PET-OMat-S (machine-learned potential) run on IrRuNi2Si2 (P4mm) finished: cell volume per atom = 12 Å3/atom